DFT results

When CaGeTe2 (space group Pm) is calculated with DFT-HSE06, the calculated band gap is 1.34 eV.
When Fe4GeAs3 (space group R3) is calculated with DFT-r2SCAN, the calculated band gap is 0.00 eV.
When D023-Ga3Zr (space group I4/mmm) is calculated with DFT-r2SCAN, the calculated band gap is 0.00 eV.
When DyCu3S3 (space group R-3) is calculated with DD-r2SCANH (remark: 4f levels left out), the calculated band gap is 2.18 eV. In the lab, DyCu3S3 (trigonal, P-3) shows a band gap of 1.6 eV (conductivity).